Computed values

crystal; symmetry; system; method; isotropic ¹⁷O hyperfine constant A_iso [MHz]; uniaxial hyperfine constant b of the oxygen-17 nucleus (A∥ = a + 2b) [MHz]; quadrupolar coupling constant χ of oxygen-17 [MHz]; EFG asymmetry parameter η; Voronoi atomic spin population ρ [electrons]; Ns↑ − Ns↓ in the atom's PAW sphere [electrons]
hexagonal La₂O₃; P-3m1; Mn_La, charge +2, spin 1, about C3v symmetry, nucleus: O with 1 Mn at 1.68 Å and 3 La at 2.72 to 2.85 Å, 1.68 Å from the atom with the most spin, mean of 3 alike; HSE06; -3.75; -9.97; -4.49; 0.35; 0.032; 0.001